A 2D slab of GeP (two layers, parallel, P over Ge) was studied in HISS, where its theoretical lowest direct bandgap equals 2.874 eV.

Within HSE06, a 2D slab of CaTlSCl (two layers, parallel, Tl over S) is found to have a theoretical lowest direct bandgap of 1.812 eV.